We ran PBEsol (partly with r²SCAN force constants) + T-matrix and Boltzmann transport on Ru on Ga's site in zinc-blende GaAs (F-43m) (charge +1, no free-carrier scattering, 1e20 defects/cm³) (remark: the same calculation in r2SCAN missed its lab check on dopants that give free carriers; the defect's scattering is probably a little low; from a small supercell, whose images affect the defect strongly) and found that its lattice thermal conductivity suppression (1 − κ$_L$/κ$_L$,0) at 300 K is 18 % and its increase in inverse thermal conductivity at 300 K is 6.2 m K/kW.
When the point defect Ge$_{In}$ in rhombohedral GaInZnO$_4$ (No. 160) (ordered model, charge +1, no free-carrier scattering, 1e20 defects/cm³, averaged over directions) is calculated with PBEsol (partly with r²SCAN force constants) + T-matrix and Boltzmann transport (remark: the same calculation in r2SCAN missed its lab check on dopants that give free carriers; the defect's scattering is probably a little low; the real, disordered material conducts heat much less well; probably a little high, from the phonon mesh), the lattice thermal conductivity suppression (1 − κ$_L$/κ$_L$,0) at 300 K is 7.5 % and the increase in inverse thermal conductivity at 300 K is 3.5 m K/kW.